Simulation summary

[r²SCAN+rVV10] α-cristobalite SiO2(101) surface with 4.9 single silanol groups per nm², band of the S-H stretch of SH bonded to Hf (one mode per cell) at the reacting site after the step O-Hf(OMe)3* + H2S → O-Hf(OMe)2(SH)* + MeOH (earlier: Hf(OMe)4 monomer binds at O-H and loses OMe as MeOH), 1.6 nm² per periodic cell (remark: not checked against measurements; the product may have lower forms): out-of-plane IR intensity per cell = 0.2 km/mol